DFT results

HSE06 on r2SCAN geometries gives a Ga atom (bonded to 4 O; 3.34 Å from the defect) at an O vacancy (charge 0; the missing O was bonded to 2 In and 2 Zn; nearest metals Zn at 1.6 Å, Zn at 1.7 Å, In at 2.0 Å, In at 2.3 Å and Ga at 3.3 Å) in amorphous InGaZnO_x (In/Ga/Zn molar ratio 5/1/3) (remark: such values missed their lab check; a learned potential made the glass; the structure isn't a minimum in HSE06) a quadrupole coupling C_Q of ⁷¹Ga of -9.5 MHz.

r2SCAN+rVV10//rev-vdW-DF2 predicts that SiH₃N(CH₃)₂* dissociation into SiH₂N(CH₃)₂* and H* on Si-terminated Mo₃Si(110) with 17.7 preadsorbed Mo atoms per nm² (cell cross-section 1.35 nm^2) (remark: the same calculation in rev-vdW-DF2 missed its lab check on clean surfaces' barriers; it may split as it lands; the saddle is mainly another motion than the bond's breaking) has an activation barrier from the adsorbed reactant of 0.36 eV.

r2SCAN meta-GGA gives extra O atom at an interstitial site near the amorphous HfO₂/amorphous SiO₂ interface (in a-HfO₂ 1.0 Å from interface 2, nearest neighbours 2 Hf + 1 O when q = +2, 2 Hf + 1 Si when q = -2) (remark: one site in one model; a metastable level in HSE06; the glass itself may hold the carrier; the same calculation in HSE06 missed its lab check) a transition level above valence band of amorphous HfO2 (+2/+1) of 0.64 eV.

LAK on r2SCAN geometries gives an O atom (bonded to 1 Ga and 2 Zn at 1.82 to 1.94 Å) in amorphous Ga-Zn oxide (Ga:Zn = 1:2) (defect-free, quenched sample 6) (remark: such values missed their lab check; a learned potential made the glass) a quadrupole coupling C_Q of ¹⁷O of 4.35 MHz.